At the r2SCAN level, a (110)-oriented Ni<sub>2</sub>AgAl<sub>3</sub> surface [P4/mmm] (8.1 Å thick film) shows a mean distance to the nearest neighbour of 2.485 Å, a distance between the film's outermost nuclei of 6.253 Å and a shortest distance between two atoms of 2.365 Å.
According to SCAN, Ta<sub>4</sub>NiPt<sub>3</sub>Si<sub>4</sub> [P-43m] (remark: doubtful: it includes the strain energy of another functional's geometry) has an energy of mixing from TaPtSi and TaNiSi in the F-43m structure of -28.49 meV/atom.
At the r2SCAN level, the (101) surface of NbNi4Al5 [P4/mmm] (8.4 Å film) shows a density of states within about 0.2 eV of the Fermi level of 0.556 states/eV per atom.
According to HSE06, La4SbN2 [Cmcm] has a formation energy of -1.17 eV/atom.
At the LDA level, Ba<sub>2</sub>SnGeO<sub>6</sub> [P2<sub>1</sub>] (remark: doubtful: it includes the strain energy of another functional's geometry) shows an energy of mixing from BaGeO3 and BaSnO3 in the P212121 structure of 6.651 meV/atom.
At the LDA level, a (11-20)-oriented InAl<sub>3</sub>P<sub>2</sub>Sb<sub>2</sub> surface [P3m1] (8.3 Å thick film) shows an ionization potential of 5.28 eV.
At the PBEsol level, a film, in (11-20) orientation, of CsReCl<sub>6</sub> (~14 Å thick, indexed on the ordered crystal's axes) shows a lattice constant a of 6.134 Å, a lattice constant b of 7.949 Å, a mean distance to the nearest neighbour of 2.460 Å and a height between the outermost atoms of 13.07 Å.
According to PBEsol, Al<sub>7</sub>PSb<sub>6</sub> [I-4m2] has a lattice constant a of 4.295 Å and a lattice constant c of 42.14 Å.
According to HSE12s, a (010)-oriented Bi<sub>2</sub>Te<sub>2</sub>Se surface [P2<sub>1</sub>/m] (10.8 Å thick film) (remark: doubtful: the cell's symmetry or starting geometry may have kept it from a lower structure) has a theoretical band gap of 0.68 eV. Measurements on Bi2Te2Se (R-3m) find a band gap of 0.3 eV (n-type).
At the LDA level, a (100)-oriented Pd<sub>3</sub>Se<sub>2</sub> surface [Cmcm] (7.1 Å thick film) shows a work function of 5.20 eV.
According to r2SCAN, a (100)-oriented ordered In<sub>0.5</sub>Al<sub>0.5</sub>S surface [C2] (10.0 Å thick film) has an ionization potential of 4.87 eV.
At the r2SCAN level, a freestanding sheet of VNICl<sub>3</sub> shows an electron affinity of 5.51 eV.